Compound & Symmetry & Case & Theory & Remark & Result \\
\hline
monoclinic CaBi$_{2}$O$_{4}$ & No. 12 & chlorine on the oxygen site, Wyck. 4i, x/a = 0.37, y/b = 0, z/c = 0.04 & r2SCAN with HSE06 band edges & further charges may be stable & zero-phonon line (ZPL) for hole capture at q = 0 2.62 eV; Franck–Condon relaxation energy on hole trapping by the 0 charge state 1.29 eV; mean phonon energy of the q → q + 1 hole-capture transition with q = 0 38 meV; lower bound on the HR factor for hole capture at charge 0 33.6; classical energy barrier for hole capture by multiphonon emission at charge 0 0.35 eV; PL peak position for radiative hole capture by the 0 charge state 1.33 eV \\
orthorhombic Ti$_{3}$Sn(010) slab & No. 63 & outermost layer Ti, subsurface Sn & r²SCAN & - & out-of-plane displacement of outer titanium atoms (positive away from the slab centre) -0.12 Å \\
brannerite cadmium metavanadate & - & vanadium-site vacancy & r2SCAN with HSE06 band edges & - & unpaired-electron count n$_{unp}$ at a net charge of +1 0.00; unpaired-electron count n$_{unp}$ at a net charge of 0 1; unpaired-electron count n$_{unp}$ at a net charge of -1 2; unpaired-electron count n$_{unp}$ at a net charge of -2 1; unpaired-electron count n$_{unp}$ at a net charge of -3 0.00; unpaired-electron count n$_{unp}$ at a net charge of -5 0.00 \\
monoclinic InSbSe & No. 6 & antimony-site vacancy, at (0.2, 0, 0.39), Wyckoff 1a & DD-RSH-CAM & - & trap level E$_{t}$ − E$_{v}$ (+/0) 0.16 eV; trap depth E$_{c}$ − E$_{t}$ (+/0) 1.44 eV; trap level E$_{t}$ − E$_{v}$ (0/−) 0.77 eV; trap depth E$_{c}$ − E$_{t}$ (0/−) 0.83 eV \\
trigonal SrGeTeO$_{6}$ & No. 149 & nitrogen on the oxygen site & DD-RSH-CAM & - & trap level E$_{t}$ − E$_{v}$ (3+/2+) 1.77 eV; trap depth E$_{c}$ − E$_{t}$ (3+/2+) 5.41 eV; trap level E$_{t}$ − E$_{v}$ (0/−) 4.75 eV; trap depth E$_{c}$ − E$_{t}$ (0/−) 2.43 eV \\
Heusler YCu$_{2}$In(110) slab & - & outermost layer YCu$_{2}$In, subsurface YCu$_{2}$In & r²SCAN & - & out-of-plane displacement of outer yttrium atoms (positive away from the slab centre) 0.16 Å; out-of-plane displacement of outer copper atoms (positive away from the slab centre) -0.09 Å; out-of-plane displacement of outer indium atoms (positive away from the slab centre) -0.04 Å \\
rhombohedral potassium tetrabromogallate(11$\bar{2}$0) slab & No. 161 & outermost layer half a layer of Br, subsurface half a layer of Br and K, from the bulk band edges & HSE & - & E$_{vac}$ − E$_{CBM}$ 2.97 eV \\
Ni$_{1.167}$Zn$_{1.833}$V$_{2}$O$_{8}$ & No. 64 & random substitutional alloy & r2SCAN+U & - & mixing energy 0.4 meV atom⁻¹; interaction parameter Ω 0.007 eV per shared site; D$_{calc}$ 4.89 g cm⁻³; (V − V$_{Vegard}$)/V$_{Vegard}$ -0.1 % \\